1. non-crystalline SiO₂ carrying 4.1 OH per nm² of surface, Mo atom (in a molecule with no bond to the surface; bonded to 4 N) of intact adsorbed Mo(NMe2)4, coverage 0.69 per nm²: r2SCAN ΔSCF on r2SCAN+rVV10 geometries (remark: its lab check passed, but had no case like this; one small patch, and a learned potential made the glass; the surface is metastable, as it has a lower form; its calibration, in a metal, may not carry over; at best metastable, as a reacted form is lower; less sure for a transition metal in a compound) core-level Mo 3d5/2 binding energy (from the vacuum level of the adsorbate-free surface, calibrated to one measured line) 234.18 eV
2. reaction GeH(CF₃)(g) + e⁻ → GeH⁺(g) + CF₃⁻(g) + e⁻: ωB97M-V//ωB97X-D3(BJ) (remark: not checked against measurements) thermochemical threshold energy at 0 K 8.58 eV
3. Heusler Cu₂HfAl, averaged over orientations, single crystal with fully diffuse surfaces: r2SCAN + a Boltzmann size-effect model (remark: not checked against measurements; its bulk resistivity comes from a calculation that missed its lab check) square-wire resistivity at 295 K (5 nm wide) 36.5 μΩ cm, square-wire resistivity at 295 K (10 nm wide) 24.3 μΩ cm, square-wire resistivity at 295 K (20 nm wide) 18.3 μΩ cm, square-wire resistivity at 295 K (50 nm wide) 14.9 μΩ cm
4. orthorhombic Rb₂Au₃ in Immm, r2SCAN structure, axes a < b < c: HSE06 ballistic conductance per area (across the (001) plane) 0.106 ×10¹⁵ S/m², ballistic conductance per area (across the (100) plane) 0.257 ×10¹⁵ S/m², ballistic conductance per area (across the (010) plane) 0.267 ×10¹⁵ S/m², ballistic conductance per area (across the (110) plane) 0.306 ×10¹⁵ S/m², ballistic conductance per area (across the (101) plane) 0.249 ×10¹⁵ S/m², ballistic conductance per area (across the (011) plane) 0.252 ×10¹⁵ S/m²
5. Co_3/ML-MoSe₂ (ML = monolayer), unreacted with the surface: rev-vdW-DF2 (remark: the same calculation in r2SCAN+rVV10 missed its lab check; rests on an intact structure that is metastable against reacting with the surface; the flat form isn't level) energy of the heaped or upright form less the flat-lying form -0.11 eV
6. tetragonal ZrO₂, Zr-site Ru: DD-RSH-CAM distance from the Ru atom to its nearest neighbour, O (charge -1) 2.02 Å, displacement of the Ru atom from the lattice site (charge -1) 0.35 Å, distance from the Ru atom to its nearest neighbour, O (charge -2) 2.12 Å, displacement of the Ru atom from the lattice site (charge -2) 0.25 Å, distance from the Ru atom to its nearest neighbour, O (charge -4) 2.02 Å, displacement of the Ru atom from the lattice site (charge -4) 1.27 Å
7. gas-phase reaction [Zn(NiPr2)2]2 → 2 Zn(NiPr2)2: a collision-limit estimate on PBE0-D3(BJ) (remark: not checked against measurements; at the collision or kT/h limit) log10 of an upper bound on the high-pressure rate constant in s⁻¹ (200 °C) 13.0
8. sixth transition state in the aqueous cleavage of the Si-N bond of Si(NH2)3-NHSiF3 (a cluster model of silicon nitride) by water (helped by H3PO4), 3 further explicit waters, etchant at 1 mol/L, associative path; at this point: Si-N breaks: ωB97M-V/SMD//B3LYP-D4 Si-N Wiberg bond order (bond to the leaving group) 0.13, intrinsic atomic orbital charge on the central Si 1.79 e, intrinsic atomic orbital charge on the leaving N -1.04 e
9. unsupported (001) nanosheet comprising 2 cationic layers of orthorhombic Pca21-Hf₀.₅Zr₀.₅O₂, polar axis c, Hf and Zr in alternate planes, with 1 × (F⁻ added on the positive face and O replaced by F on the negative face) per 26 Å² cell: HSE06 on r2SCAN+rVV10 geometries (remark: this method missed its lab check; it may have no barrier to the lower form; only metastable; the k-mesh can miss a band edge) ionisation energy (from the bulk band edge, polarization's positive face) 8.56 eV, ionisation energy (from the bulk band edge, polarization's negative face) 8.52 eV
10. slab model of the tetragonal HfO₂ (101) surface (P42/nmc, free-standing, 5 cation layers), indexed on a 3.6 × 3.6 × 5.2 Å cell, at +1.5% biaxial strain, bare: one-shot HSE06 on r2SCAN+rVV10 orbitals and geometries (remark: this method missed its lab check; it may have no barrier to the lower form; only metastable; the k-mesh can miss a band edge) ionisation energy (from the bulk band edge, mean of both faces) 8.41 eV
11. the reaction CHCHCHC* → CCHCHC* + H* on Al/Ni-terminated NiAl(110): rev-vdW-DF2 (remark: this method missed its lab check) activation barrier from the adsorbed reactant 0.77 eV
12. W(CO)6 adsorbed on hydroxylated α-Al2O3(0001), with 15.3 bridging OH per nm², coverage 0.73 per nm², intact: rev-vdW-DF2//r2SCAN+rVV10 (remark: not checked against measurements) adsorption energy (negative if bound) -0.38 eV
13. O on an outer site of N in free-standing monolayer WSi2N4: rev-vdW-DF2 (remark: one charge is never the lowest in HSE06 (negative U); such values missed their lab check) transition level above valence band (+1/0) 1.64 eV, transition level below conduction band (+1/0) 0.44 eV, transition level relative to the vacuum level (+1/0) -3.71 eV, transition level above valence band (0/-1) 1.34 eV, transition level below conduction band (0/-1) 0.73 eV, transition level relative to the vacuum level (0/-1) -4.00 eV
14. bare TiN(100), Hf atom (bonded to 3 N and 5 C, and to N of the surface) of intact adsorbed HfCp(NMe2)3, coverage 0.86 per nm²: PBEsol ΔSCF on r2SCAN+rVV10 geometries (remark: its lab check passed, but had no case like this; its calibration, in a metal, may not carry over; less sure for a transition metal in a compound) core-level Hf 4f7/2 binding energy (from the Fermi level, calibrated to one measured line) 16.19 eV
15. gaseous In(OH)2, name: dihydroxoindium: ωB97X-D3(BJ) Hirshfeld charge on the In atom 0.56 e, Hirshfeld charge on each hydroxo ligand -0.28 e, Hirshfeld spin population on the In atom 0.66, Hirshfeld spin population on each hydroxo ligand 0.17
16. wet-chemical oxidation by aqueous HO₂⁻ of the Ge-H bond in Ge(OH)₃-H, 3 further explicit waters, etchant at 1 mol/L, multistep oxidation: PBE0-D3(BJ)/SMD//B3LYP-D4 (remark: this method missed its lab check; ωB97M-V's barriers for Ge and SiGe are far above those from measured etch rates) Gibbs energy barrier at 25 °C (largest rise from the reactants or any minimum reached first) 85.3 kJ/mol, log10 of the Eyring rate per bond in s⁻¹ (25 °C, 1 mol/L of etchant) -2.2
17. cubic Cu in Fm3̄m, brittle cleavage along a (111) sheet of Au solutes occupying Cu lattice sites, 4.52 Au per nm² or 1 per 4 primitive cells of the plane, neutral cell, cut between atomic planes 2.06 Å apart: PBEsol on rescaled r2SCAN geometries (remark: the same calculation in r2SCAN missed its lab check) change in the relaxed work of separation per Au atom (its segregation energy from the crystal to the new surface, negative if it embrittles) -0.55 eV, relative change in the relaxed work of separation (from the pure crystal's) -12.2 %
18. gas-phase silyl group transfer between Ta(CH₃)₃Cl₂ and SiH₄ producing Ta(SiH₃)(CH₃)₂Cl₂ and CH₄: transition-state theory with Eckart tunneling on CCSD(T)//ωB97X-D3(BJ) (remark: not checked against measurements; its basis overbinds saddles with such heavy atoms, so the barrier is probably too low) log10 of the rate constant in cm³ molecule⁻¹ s⁻¹ (100 °C, high-pressure limit) -30.5, log10 of the rate constant in cm³ molecule⁻¹ s⁻¹ (200 °C, high-pressure limit) -27.0, log10 of the rate constant in cm³ molecule⁻¹ s⁻¹ (300 °C, high-pressure limit) -24.6, log10 of the rate constant in cm³ molecule⁻¹ s⁻¹ (400 °C, high-pressure limit) -22.8
19. the aqueous cleavage of the Si-C bond of Si(CH3)3-CH3 (a cluster model of a low-k organosilicate) by HF, 3 further explicit waters, etchant at 1 mol/L, direct path with no adduct: ωB97M-V/SMD//B3LYP-D4 (remark: this method missed its lab check) electronic energy of the reactant complex relative to the separated reactants -18.1 kJ/mol, electronic energy of the first transition state relative to the separated reactants (H transfer) 119.5 kJ/mol, electronic energy of the intermediate relative to the separated reactants (with the bond whole) 112.6 kJ/mol, electronic energy of the second transition state relative to the separated reactants (Si-F forms and Si-C breaks) 117.3 kJ/mol, electronic energy of the product complex relative to the separated reactants -127.5 kJ/mol
20. P21/c ZrO₂ with 12.5% of the cations replaced by La and 12.5% by Ta, stress-free, one quasi-random Zr24La4Ta4O64 cell: PBEsol mean static permittivity (at fixed strain) 23.3, lowest principal static permittivity (at fixed strain) 18.4, middle principal static permittivity (at fixed strain) 24.5, highest principal static permittivity (at fixed strain) 27.1
21. Mg-decorated (101̄2)[12̄10] symmetric tilt grain boundary in hcp Ru, substituting for Ru, 1.46 solute atoms per nm²: PBEsol + Landauer transport (remark: the same calculation in r2SCAN missed its lab check on pure metals' clean boundaries; may not be converged) specific resistance added to the clean boundary's 0.047 fΩ m², specific resistance 0.591 fΩ m², mean electron reflection probability 50.6 %, Landauer conductance per area 0.8565 ×10¹⁵ S/m²
22. hexagonal GaN in P6₃mc, extrinsic stacking fault (ESF) on (0001): HSE06 on r2SCAN geometries step in an electron's potential energy across the fault (going towards the cation face) -0.306 eV
23. (CH₃)₂NNH₂ on W(110): r2SCAN+rVV10//rev-vdW-DF2 (remark: the same calculation in rev-vdW-DF2 missed its lab check) adsorption energy (negative if bound) -2.13 eV, formation energy (against CH4(g), NH3(g) and H2(g)) 1.62 eV
24. gas-phase reaction Ru(CO)4(thf) → Ru(CO)3(thf) + CO, thf: tetrahydrofuran: a collision-limit estimate on ωB97M-V//PBE0-D3(BJ) (remark: not checked against measurements) log10 of an upper bound on the high-pressure rate constant in s⁻¹ (200 °C) 6.7, log10 of an upper bound on the high-pressure rate constant in s⁻¹ (300 °C) 8.6, log10 of an upper bound on the high-pressure rate constant in s⁻¹ (400 °C) 10.0